We ran DFT (PBEsol) on Sn2CO6 (C222, #21) and found that its mean electron effective mass is 0.41 m_e. When BaYAs (I4/mmm) is calculated with DFT (PBEsol), the volume is 27 Å³/atom.